Calculated properties

## NiPdSi(11-20) slab [No. 156], 4.0 Å thick layer
DFT (r2SCAN) results
average DOS within approximately ±0.2 eV of the Fermi level: 0.801 states/eV per atom

## In2AgCuS4 [No. 40]
SevenNet-0+D3(BJ) (machine-learned potential) results
mean atomic volume: 22.6 A^3/atom

## Ti2SiGe [C2/m], (100) surface, 8.7 Å film
DFT-LDA results
vacuum work function: 3.91 eV

## Ge2CSi3N8 [No. 6]
DFT (r2SCAN) results
crystal density: 4.070 g/cc
mean NN distance: 1.667 Å
unit cell dimension a: 7.548 Å
b: 2.909 Å
lattice parameter c: 7.566 Å
angle between the a and c axes of the conventional cell: 119.7 deg

## aurous sulfate (Au2SO4) [No. 70], freestanding sheet, 1-layer-thick film
r²SCAN+D3(BJ) results
mean NN distance: 1.645 Å
vertical distance between the top and bottom atoms: 1.795 Å
unit cell dimension a: 4.951 Å
b: 11.30 Å

## Lu2Sc3N5 [Immm], (010) surface, 4.6 Å film
DFT (PBE) results
γ_surf: 1.14 J/m^2

## tetragonal lanthanum carbide(110) slab [No. 139], 8.4 Å thick layer
DFT (PBE) results
vacuum work function: 2.44 eV

## platinum disulphide (PtS2) [No. 164], freestanding sheet, 1-layer-thick film
DFT (PBE) results
CBM depth below vacuum: 4.31 eV

## InBiSe3, freestanding sheet
hybrid DFT (HSE06) results
ionisation energy: 6.16 eV

## Zn5SSe2Te2(11-20) slab [No. 160], 4.1 Å thick layer
AM05 results
remark: doubtful: it includes the strain energy of another functional's geometry
γ_surf: 0.27 J/m^2

## barium zinc oxysulfide (BaZnOS) [No. 63], (100) surface plane, 9.8 Å thick layer
DFT (PBEsol) results
γ_surf: 0.80 J/m^2

## rocksalt lutetium monobismuthide(001) slab, 15.3 Å thick layer
DFT-LDA results
average DOS within approximately ±0.2 eV of the Fermi level: 0.144 states/eV per atom